According to DD-PBE0 on HSE06 geometries, Be_B–C_B in hexagonal boron nitride (at the measured lattice, charge -1, spin 1/2, about Cs symmetry, nucleus: B with 3 N at 1.40 to 1.48 Å, 2.54 Å from the atom with the most spin) has an isotropic hyperfine parameter a for ¹¹B of 3.16 MHz, an axial part b of the boron-11 hyperfine tensor (where A∥ = a + 2b) of 2.21 MHz, a nuclear quadrupole coupling constant of ¹¹B of 3.39 MHz and an integrated spin magnetization in the atom's Voronoi volume of 0.039 electrons.